First-principles data

hybrid DFT (HSE06) run on diamond-cubic Ge (space group Fd-3m), S on Ge's site next to a vacancy of Ge, in its lowest form at each charge (remark: a charge isn't stable at this strain) finished: formation energy relative to the unstrained crystal at +2% biaxial strain in the (001) plane, most stable orientation, defect charge +1, Fermi energy at the valence band edge = 213 meV